r2SCAN with HSE06 band edges predicts that CaFe2O4-type La2BaO4 has an n-type doping limit (E_CBM − EF) of 0.23 eV.